Simulation summary

1. hexagonal NbB₂: r2SCAN lattice constant a 3.103 Å, lattice constant c 3.319 Å, density 6.871 g/cm³, mean distance to the nearest neighbour 2.008 Å, shortest distance from B to its first shell of neighbours 1.792 Å, longest distance from B to its first shell of neighbours 1.792 Å; vs measured: a = 3.085, c = 3.311 Å (hexagonal), density 6.98 g/cm³ (hexagonal)
2. HfTiIr₆ (space group Fm-3m): MS1 (remark: doubtful: it includes the strain energy of another functional's geometry) formation energy -0.8 eV per atom